Computed values

ZrTiC (space group F-43m) by r2SCAN -> ρ_calc 5.38 g/cc, energy relative to competing phases 52 meV atom⁻¹, cohesive energy per atom 6.69 eV per atom, electronic DOS g(EF) 0.32 per eV per atom
Na2Co5O10 (space group P-1) by r2SCAN+U+rVV10 -> volume per atom 11 Å3/atom
LuCdAsSe (space group Pnma) by DD-r2SCANH with spin-orbit coupling -> computed band gap Eg 1.8 eV
LiHgZn2BS5 (space group P1) by HSE06 -> computed smallest direct gap 3.25 eV
Mg3Zn12GeSe16 (space group I-43m), element: Ge by a learned potential, harmonic, on a structure that the potential relaxed and DFT didn't -> frequency of the softest zone-centre optic mode with a machine-learning interatomic potential (negative when imaginary) 43 cm-1, maximum phonon frequency at Γ from a machine-learned interatomic potential (no NAC) 313 cm-1, lowest cell-doubling zone-boundary phonon frequency (MLIP, imaginary modes shown as negative) 16 cm-1, wavenumber of the largest imaginary mode from a machine-learned force field (written as negative, 0 if absent) 0 cm-1, MLIP maximum phonon frequency 324 cm-1, MLIP-predicted mean phonon wavenumber 161 cm-1
NiPt3Zn4 (space group I4/mmm) by r2SCAN -> heat of formation -0.5 eV per atom
CsNbO3 (space group Fd-3m) by r2SCAN+rVV10 -> elastic shear modulus 92 GPa, Young's modulus E 227 GPa
Sr2ZnO2Cl2 (space group I4/mmm) by r2SCAN -> K0 64 GPa